Simulation summary

* Ca3SiO [I41/a]: r2SCAN+rVV10 bulk elastic modulus 45 GPa
* Y2NiSb2 [P-4m2]: r2SCAN bulk elastic modulus 79 GPa
* BaMn(BO₃)₂ [#148]: r2SCAN+rVV10 bulk elastic modulus 120 GPa
* Mg3Cd3Zn2S8 [R3m]: r2SCAN+rVV10 bulk elastic modulus 66 GPa
* NaCuAl2S4 [Pc]: r2SCAN bulk elastic modulus 63 GPa
* TiSi₂O₆ [#12]: r2SCAN bulk elastic modulus 87 GPa
* TlSi₂₄As₈ [#164]: r2SCAN bulk elastic modulus 34 GPa
* CsKPtTe₂Se [#2]: r2SCAN+rVV10 bulk elastic modulus 18 GPa
* Hf₂BN [#166]: r2SCAN bulk elastic modulus 234 GPa
* zinc indium gallium oxide (Zn₁₄InGa₃O₂₀) [#10]: r2SCAN bulk elastic modulus 159 GPa
* potassium europium fluoride (KEuF₄) [#62]: r2SCAN bulk elastic modulus 68 GPa
* Sr4Sn5As6 [P3m1]: r2SCAN+rVV10 bulk elastic modulus 42 GPa
* SrCaO(O₂) [#129]: r2SCAN bulk elastic modulus 92 GPa
* CaPb(BO3)2 [R-3]: r2SCAN bulk elastic modulus 115 GPa
* cobalt manganese oxide (Co₂Mn₄O₁₁) [#2]: r2SCAN bulk elastic modulus 227 GPa
* Zr8Ru2N5 [P4/nmm]: r2SCAN bulk elastic modulus 219 GPa
* silver magnesium hafnium oxide (Ag₂MgHfO₄) [#10]: r2SCAN bulk elastic modulus 127 GPa
* Ti2Os3Si [P-3m1]: r2SCAN bulk elastic modulus 285 GPa
* Pd₁₆BBi₇ [#1]: r2SCAN bulk elastic modulus 107 GPa
* cesium zinc sulfide (Cs₂Zn₃S₄) [#72]: r2SCAN bulk elastic modulus 33 GPa
* MgAl₂GeP₄ [#7]: r2SCAN bulk elastic modulus 80 GPa
* Mg3CdBeTe5 [P21]: r2SCAN+rVV10 bulk elastic modulus 43 GPa
* KAgSe [P63/mmc]: r2SCAN+rVV10 bulk elastic modulus 34 GPa
* strontium lutetium scandium oxide (Sr₃LuScO₆) [#167]: r2SCAN bulk elastic modulus 105 GPa
* NbSb₂O₅Cl [#2]: r2SCAN+D4 bulk elastic modulus 40 GPa
* LaMo₂Si₂C [#123]: r2SCAN bulk elastic modulus 174 GPa
* gallium sulfide (GaS₂) [#2]: r2SCAN+rVV10 bulk elastic modulus 26 GPa
* Sn₃Ge₅O₁₂ [#148]: r2SCAN bulk elastic modulus 37 GPa
* Ba₄Ti₂O₇(O₂) [#123]: r2SCAN+U+rVV10 bulk elastic modulus 112 GPa
* BaCu2O4 [C2/m]: r2SCAN+rVV10 bulk elastic modulus 63 GPa
* AgSbO₃ [#167]: r2SCAN bulk elastic modulus 179 GPa
* KSc4Zr6C9F2 [R-3m]: r2SCAN+rVV10 bulk elastic modulus 155 GPa